r²SCAN gives Rh4IrPt7 intermetallic in P-3m1, no. 164 a magnetic moment per atom of 0.00 μB/atom.